Calculated properties

| Compound | Symmetry | System | Theory | Electron affinity χ [eV] |
|---|---|---|---|---|
| BiF3 | Cmcm | (110) surface, 13.7 Å film | r2SCAN meta-GGA | 2.5 |